* hydroxylated wurtzite ZnO(0001) with a bridging OH density of 5.6 × 10¹⁴ cm⁻², surface Zn atom (bonded to 4 O; 1.3 Å below the adsorbate-free surface's top heavy atom; one of 2 alike) beside reacted HBr (split into Br (on Zn) and H (on O)), areal coverage of 0.92 per square nanometer: r2SCAN on r2SCAN+rVV10 geometries (remark: the slab has an unscreened polarization field; other products may be lower) net Bader charge of the zinc atom in the ground state 1.28 e, q_Bader(Zn) with the core hole (hole charge included) 1.85 e, full span of initial-state Zn 2p3/2 XPS shifts within the set of like atoms (highest − lowest) 0.08 eV